DFT results

Formula	System	Theory	Wiberg bond order from tin to the ligand's phosphoryl O	Sn-OH bond order (Wiberg)	Sn–O(water) Wiberg bond order
[Sn(HPO₄)(OH)(H₂O)]- in aqueous media	distorted trigonal pyramidal, singlet, ligand bound by 1 phosphoryl O, protonated at phosphoryl O; ligand, in any protonation state: phosphate	ωB97M-V/SMD//B3LYP-D4 with no outer waters	0.52	0.60	0.33